Simulation summary

## CrFeAs (space group No. 129), (100) face, 3.6 Å thick film
PBEsol results
density of states N(E) averaged over approximately E$_{F}$ ± 0.2 eV: 0.727 states/eV per atom
spin polarisation of the electronic states near the Fermi level: -8.60 %
maximum atom-resolved spin moment: 2.345 Bohr magnetons

## LaC$_{2}$, (110) film, thickness ≈ 14 Å, Y substituted for the outermost La
PBEsol results
density of states N(E) averaged over approximately E$_{F}$ ± 0.2 eV: 0.314 states/eV per atom

## W$_{2}$CSi (space group No. 187), (11$\bar{2}$0) face, 8.9 Å thick film
PBEsol results
density of states N(E) averaged over approximately E$_{F}$ ± 0.2 eV: 0.410 states/eV per atom

## Ni2In-type Zr$_{2}$Al, (11$\bar{2}$0) face, 7.3 Å thick film
PBE results
density of states N(E) averaged over approximately E$_{F}$ ± 0.2 eV: 1.282 states/eV per atom

## Hf$_{2}$TiSe$_{3}$Te$_{3}$ (space group No. 8), sheet, layer number N = 1
PBE+D3(BJ) results
density of states N(E) averaged over approximately E$_{F}$ ± 0.2 eV: 0.259 states/eV per atom

## ordered BaSi$_{1.5}$Ge$_{0.5}$ (space group No. 44), (010) face, 4.7 Å thick film
PBEsol results
density of states N(E) averaged over approximately E$_{F}$ ± 0.2 eV: 0.530 states/eV per atom

## B19 MoPt, (001) face, 14.7 Å thick film
r2SCAN+rVV10 results
density of states N(E) averaged over approximately E$_{F}$ ± 0.2 eV: 0.754 states/eV per atom

## alpha-ThSi2-type LaSi$_{2}$, (100) face, 8.7 Å thick film
PBE results
remark: doubtful
density of states N(E) averaged over approximately E$_{F}$ ± 0.2 eV: 0.691 states/eV per atom

## HfPd$_{2}$, (110) film, thickness ≈ 10 Å, Mg substituted for the outermost Pd
PBE results
density of states N(E) averaged over approximately E$_{F}$ ± 0.2 eV: 0.627 states/eV per atom

## WMo$_{6}$ (space group No. 12), (001) face, 5.2 Å thick film
RPBE results
density of states N(E) averaged over approximately E$_{F}$ ± 0.2 eV: 1.224 states/eV per atom

## Fe$_{2}$Co$_{3}$ (space group No. 139), (001) face, 7.1 Å thick film
PBE results
remark: doubtful
density of states N(E) averaged over approximately E$_{F}$ ± 0.2 eV: 0.684 states/eV per atom

## TiSi2-type TiGe$_{2}$, (100) face, 6.3 Å thick film
PBEsol results
density of states N(E) averaged over approximately E$_{F}$ ± 0.2 eV: 0.859 states/eV per atom

## ZrN (space group No. 194), (10$\bar{1}$0) face, 5.5 Å thick film
WC results
density of states N(E) averaged over approximately E$_{F}$ ± 0.2 eV: 0.383 states/eV per atom

## L12 AuCu3 (space group Pm-3m), (111) surface, 8.6 Å film
PW91 results
density of states N(E) averaged over approximately E$_{F}$ ± 0.2 eV: 0.300 states/eV per atom

## BaCuSbF (space group P4/nmm), (100) surface, 9.0 Å film
PBEsol+D3(BJ) results
density of states N(E) averaged over approximately E$_{F}$ ± 0.2 eV: 0.537 states/eV per atom

## Cu2HgZn (space group Pmmm), (110) surface, 8.6 Å film
PBE results
density of states N(E) averaged over approximately E$_{F}$ ± 0.2 eV: 0.342 states/eV per atom

## ThCu2Ge2, (100) film, about 8 Å thick (on the ordered crystal's own axes), with Ag for the outermost Cu
PBEsol results
density of states N(E) averaged over approximately E$_{F}$ ± 0.2 eV: 0.557 states/eV per atom

## Ta2C, (11-20) film, about 8 Å thick, with Hf for the outermost Ta
r2SCAN results
density of states N(E) averaged over approximately E$_{F}$ ± 0.2 eV: 0.824 states/eV per atom

## L12 MnNi3 (space group Pm-3m)
LDA results
density of states N(E) averaged over approximately E$_{F}$ ± 0.2 eV: 1.013 states/eV per atom
spin polarisation of the electronic states near the Fermi level: -7.37 %
maximum atom-resolved spin moment: 3.432 Bohr magnetons
observed: ordered moment 3.2 μB (for Mn, ordered alloy)

## ScAg$_{2}$ (space group No. 139), (001) face, 4.5 Å thick film
LDA results
density of states N(E) averaged over approximately E$_{F}$ ± 0.2 eV: 0.838 states/eV per atom

## Pd (space group Fm-3m), (111) surface, 9.0 Å film
PBEsol results
density of states N(E) averaged over approximately E$_{F}$ ± 0.2 eV: 2.237 states/eV per atom

## AlNbN2 (space group R-3m), (11-20) surface, 7.2 Å film
PBEsol results
density of states N(E) averaged over approximately E$_{F}$ ± 0.2 eV: 0.381 states/eV per atom

## K$_{2}$RhF$_{6}$, (10-10) film, thickness ≈ 10 Å, Cs substituted for the outermost K
AM05 results
density of states N(E) averaged over approximately E$_{F}$ ± 0.2 eV: 0.819 states/eV per atom
spin polarisation of the electronic states near the Fermi level: -96.01 %
maximum atom-resolved spin moment: 0.642 Bohr magnetons

## CaCo2As2 (space group I4/mmm), (101) surface, 7.5 Å film
PBE results
density of states N(E) averaged over approximately E$_{F}$ ± 0.2 eV: 0.624 states/eV per atom
maximum atom-resolved spin moment: 0.000 Bohr magnetons